Calculated properties

## β-Si3N4 in P63/m, Si on N's site next to a vacancy of N, on the N site with 3 Si neighbours at a mean 1.74 Å and the N site with 3 Si neighbours at a mean 1.74 Å, net spin 0 μB at charge -2 and 1 μB at charge -3
HISS results
remark: such values missed their lab check
luminescence band width at 0 K for capture of a hole by the defect with charge -3: 0.55 eV